{"formula": "HfZrO4", "sg": "Pc, No. 7", "case": "Y_{Hf}-Sr_{Hf} pair, polar orthorhombic phase, Hf and Zr in alternate (001) planes, charge 0, spin 1/2, about C1 symmetry, nucleus: Hf with 7 O at 1.96 to 2.25 Å, 3.14 Å from the atom with the most spin", "xc": "DD-PBE0 on HSE06 geometries", "remark": "a lower, rearranged state exists; the isotropic part lacks core polarization", "Hf-177 isotropic HFCC [MHz]": -5.32, "dipolar ¹⁷⁷Hf hyperfine coupling constant T (A∥ = a_iso + 2T) [MHz]": -0.14}
{"formula": "α-cristobalite SiO2(101) with 4.9 single silanols per nm²", "case": "reaction O-H* + Ta(OMe)5 → O-Ta(OMe)4* + MeOH (first ligand exchange), 1.63 nm² cell", "xc": "HSE06-D3(BJ)//r2SCAN+rVV10", "calculated gap between the highest occupied and lowest unoccupied levels of the unreacted thin slab (surface states included) [eV]": 7.75, "E_HOMO − E_vac of the slab before the reaction step [eV]": -9.20, "energy of the slab's lowest unoccupied state relative to the vacuum level before reaction [eV]": -1.44, "calculated gap between the highest occupied and lowest unoccupied levels of the thin slab at the transition state (surface states included) [eV]": 6.33, "calculated E_LUMO − E_HOMO of the thin slab after the step (surface states counted, any volatile product removed) [eV]": 6.51, "post-reaction HOMO level of the slab relative to E_vac (any gaseous by-product removed) [eV]": -7.76}
{"formula": "Pca21-phase Hf0.5Zr0.5O2 with magnesium on 3.12% of its cation sites, 1.56% of its O sites vacant to compensate and a further 1.56% vacant without compensation", "case": "stress-free, one quasi-random Zr16Hf15MgO62 cell", "xc": "PBEsol", "remark": "not checked against measurements", "polycrystalline bulk modulus in the Hill approximation [GPa]": 201, "VRH shear modulus [GPa]": 98}
{"formula": "wurtzite GaN", "sg": "P6_3mc, No. 186", "case": "Li_{Ga}-As_{N} pair, in its lowest form at each charge", "xc": "HSEsol", "remark": "not checked against measurements", "lowest eigenvalue of the elastic dipole tensor in charge state -2, with the Fermi level at the VBM (positive for lattice expansion) [eV]": 19.1, "middle of the three eigenvalues of the elastic dipole P, charge state q = -2, Fermi level pinned at the VBM, P > 0 for expansion [eV]": 19.1, "highest principal component of the elastic dipole tensor, P_max (charge state -2, Fermi level at the valence band maximum, positive for expansion of the host) [eV]": 22.4}
{"formula": "SiF4 adsorbed on the clean β-Si3N4(0001) surface", "case": "coverage 0.67 per nm², intact", "xc": "r2SCAN+rVV10", "remark": "partly dissociated, with a bond stretched by over 18%; the surface is metastable, as it has a lower form; at best metastable, as a reacted form is lower in r2SCAN+rVV10", "distortion energy of the surface on adsorption [eV]": 0.82, "adsorbate distortion energy [eV]": 3.13, "E_int between the deformed adsorbate and surface [eV]": -4.91, "nonlocal dispersion component of E_ads [eV]": -0.28, "adsorption-induced change in zero-point energy [eV]": 0.03, "highest harmonic wavenumber of the adsorbate [cm⁻¹]": 1007}
{"formula": "NH2- and H-covered AlN(10-10), each outermost Al bearing one NH2 and each outermost N one H", "case": "reaction N-H* + N-Ta(NH2)4* → (N)2Ta(NH2)3* + NH3 (condensation; following N-H* + TaCl5 → N-TaCl4* + HCl and then N-TaCl4* + NH3 → N-TaCl3(NH2)* + HCl and then N-TaCl3(NH2)* + NH3 → N-TaCl2(NH2)2* + HCl and then N-TaCl2(NH2)2* + NH3 → N-TaCl(NH2)3* + HCl and then N-TaCl(NH2)3* + NH3 → N-Ta(NH2)4* + HCl; the grafted Ta is bonded to one N of the surface), 0.93 nm² cell", "xc": "rev-vdW-DF2//r2SCAN+rVV10", "remark": "not checked against measurements; a surface group had already gained or lost an atom, unlike in the equation; the path ends above the lowest product, and the step's own rise may be far lower; the starting fragment isn't quite the equation's", "overall energy barrier including desorption (largest rise from any state to a later one) [eV]": 1.05}
{"formula": "N-decorated V_O near the interface between the (001) face of monoclinic HfO2 and amorphous SiO2", "case": "0.6 Å into the amorphous SiO2 from interface 1", "xc": "HISS", "remark": "one site in one model; shallow levels aren't counted; the defect moves or rebonds away from this site; includes a wider rearrangement of the stack; a more oxidized form may be more stable; its depth differs with its charge", "most stable charge state for EF at the valence band maximum of monoclinic HfO2 [e]": 3, "q_stable (EF at CBM of m-HfO2) [e]": -1}
{"formula": "BN", "sg": "F-43m", "case": "C on B's site next to a vacancy of B, charge +1, Cs symmetry, atom: the defect's C, with 4 N as neighbours", "xc": "RPBE at r2SCAN's lattice", "Einstein wavenumber ν̃_E in the stiffest direction with the remaining atoms held fixed [cm⁻¹]": 949}
{"formula": "cubic Si", "sg": "Fd-3m, No. 227", "case": "B at an Si lattice site, negative Frank partial (vacancy type),, Burgers vector 1/3⟨111⟩, line along ⟨110⟩, fault plane (111), core structure: 5/7 ring, with every atom fourfold, one defect per 15.4 Å of line", "xc": "r2SCAN", "remark": "this method missed its lab check", "segregation energy to the dislocation with EF at VBM + 0.15 eV, sign chosen so that positive means attraction [eV]": 0.74, "segregation energy to the dislocation with EF at VBM + 0.54 eV, sign chosen so that positive means attraction [eV]": 0.74}
{"formula": "tetragonal Ru2Al3", "sg": "I4/mmm, No. 139", "case": "freestanding NW (wire axis ∥ [110], D = 1.21 nm), 37 atoms per repeat, as Al22Ru15", "xc": "r2SCAN", "remark": "this method missed its lab check on elements' work functions; magnetic here, unlike the bulk, perhaps spuriously", "workfunction ϕ [eV]": 4.24}
{"formula": "excess Ru atom in non-crystalline La2O3", "case": "mean over cells' lowest sites", "xc": "r2SCAN", "remark": "not checked against measurements; a learned potential made the glass", "transition level ε(3+/4+) measured from the VBM [eV]": 0.97}
{"formula": "amorphous In-Ga-Zn oxide (In:Ga:Zn = 2:1:3)", "case": "Zn atom (bonded to 4 O; 3.80 Å from the defect) at an O vacancy (charge 0; the missing O was bonded to 3 In; nearest metals In at 1.9 Å, In at 2.0 Å, In at 2.6 Å, Ga at 2.7 Å and Ga at 3.2 Å)", "xc": "LAK on r2SCAN geometries", "remark": "such values missed their lab check; a learned potential made the glass; the sign means little, as η is near 1", "⁶⁷Zn quadrupole coupling C_Q (eQV_zz/h) [MHz]": -15.8}
{"formula": "reaction Ru(Me-amd)2(CO)2* → Ru(Me-amd)2(CO)* + CO* on Ru/Si-terminated CsCl-type RuSi(110)", "case": "Me-amd: N,N'-dimethylacetamidinate", "xc": "RPBE//rev-vdW-DF2", "remark": "this method puts whole depositions too far uphill", "reaction energy for separately adsorbed reactants and products [eV]": -1.85}
{"formula": "bare Ru(0001) surface", "case": "band of the umbrella of CH3 bonded to three Ru (one mode per cell) at the reacting site after the step InMe3 → InMe2* + Me*, 1.0 nm² cell", "xc": "PBEsol", "remark": "not checked against measurements; the product may have lower forms", "absolute IR intensity A per cell (E-field perpendicular to the surface) [km/mol]": 13}
{"formula": "monoclinic ZrO2", "sg": "P2_1/c, No. 14", "case": "Ta_{i} center", "xc": "r2SCAN", "Bader charge on Ta for defect charge state q = 0 [e]": 1.45}
{"formula": "alpha-GeTe", "sg": "R3m", "case": "interstitial Al", "xc": "DD-RSH-CAM", "remark": "a lower state may be missing; the guest may have taken a host atom's site; this method missed its lab check", "lowest stable charge state [e]": -1}
{"formula": "Ge-O bond cleavage in Ge(SiH3)3-OH by OH⁻(aq), with Ge(SiH3)3-OH as a model cluster for SiGe", "case": "3 further explicit waters, etchant at 1 mol/L, associative path", "xc": "LC-ωPBE-D3(BJ)/SMD//B3LYP-D4", "remark": "this method missed its lab check; the change with temperature is unreliable", "per-bond log10 TST rate (rate in s⁻¹) for 1 M etchant at T = 80 °C": 6.4}
{"formula": "rutile-phase TiO2 containing 1 Dy in place of Ti and 1 F in place of O per 16 formula units", "case": "lowest arrangement found, stress-free, space group Cm, the ideal rutile cell's axes a ≤ b", "xc": "PBEsol", "remark": "the same calculation in r2SCAN+rVV10 missed its lab check; the rutile cell can't hold a distortion that may lower it; the cell is polar, so this may be a frozen ferroelectric's response; undoped rutile TiO2 comes out much too soft", "polar soft-mode frequency ωSM along a [cm⁻¹]": 61, "soft-mode frequency (E ∥ b) [cm⁻¹]": 61, "wavenumber of the soft transverse optical phonon polarised along c [cm⁻¹]": 54, "soft-mode fraction of the ionic dielectric constant along a": 0.53, "b-axis soft-mode contribution normalized to the b-axis ionic dielectric constant": 0.56, "Δε_soft/ε_ion along c": 0.54}
{"formula": "Si3H8 adsorbate on a tetragonal MoSi2(112) slab with Si termination and a pre-existing Cl adlayer of 8.1 atoms nm⁻²", "case": "1.24 nm² cell", "xc": "r2SCAN+rVV10//rev-vdW-DF2", "remark": "the same calculation in rev-vdW-DF2 missed its lab check on clean surfaces; the surface itself rearranges; the layer has a lower arrangement that the search missed; may include a further rebuilding of the surface", "adsorption energy E_ads (negative = bound) [eV]": -0.49, "ΔΔE_ads vs. clean surface (positive = weaker binding) [eV]": 0.03}
{"formula": "C6H6 adsorbed on Pt(111)", "xc": "rev-vdW-DF2", "nearest surface Pt distance from adsorbate C [Å]": 2.16, "d_max(C-C) within the adsorbate [Å]": 1.47}
{"formula": "a-GaZnO (Ga:Zn = 5:1)", "case": "H atom (of a hydroxyl; nearest O at 1.032 and 1.47 Å; its O has Ga at 1.90 Å (which has 4 O), Zn at 1.97 Å (4 O)) at interstitial H (charge +1; as a hydroxyl; nearest metals Ga at 2.3 Å, Zn at 2.3 Å, Ga at 2.7 Å, Ga at 3.0 Å and Ga at 3.6 Å)", "xc": "LAK on r2SCAN geometries", "remark": "such values missed their lab check, which had only other elements; a learned potential made the glass", "nuclear quadrupole coupling constant C_Q of ²H [MHz]": 0.127, "quadrupolar asymmetry": 0.19}
{"formula": "solid Co(C13H19N2)2 (C13H19N2 has SMILES CC(C)N=c1cccccc1[N-]C(C)C)", "case": "molecular crystal, space group P-1, 2 formula units per primitive cell", "xc": "PBE0-D4//rev-vdW-DF2", "remark": "the same calculation in rev-vdW-DF2 missed its lab check on differences between like compounds", "static sublimation energy without vibrational contributions [kJ/mol]": 139.4, "sublimation enthalpy at 298 K, estimated as the static lattice energy magnitude minus 2RT [kJ/mol]": 134.4, "DFT-D4 dispersion term in the electronic sublimation energy [kJ/mol]": 163.9}
{"formula": "rutile TiO2", "case": "Tc_{Ti} center, charge -1, spin 1, about D2h symmetry, nucleus: O with 3 Ti at 1.92 to 2.02 Å, 3.5 Å from the atom with the most spin, mean of 4 alike", "xc": "r2SCAN on HSE06 geometries", "CQ(¹⁷O) [MHz]": 1.44, "site spin magnetisation (Voronoi-cell integration) [electrons]": -0.001}
{"formula": "a-InZnO (In:Zn = 2:1)", "case": "Zn atom (bonded to 4 O; 3.16 Å from the defect) at an O vacancy holding one H (charge +1; as H on metal; the missing O was bonded to 3 In; nearest metals In at 2.1 Å, In at 2.2 Å, In at 2.5 Å, Zn at 3.1 Å and Zn at 3.1 Å)", "xc": "LAK on r2SCAN geometries", "remark": "such values missed their lab check; a learned potential made the glass", "⁶⁷Zn quadrupole coupling C_Q (eQV_zz/h) [MHz]": -16.5}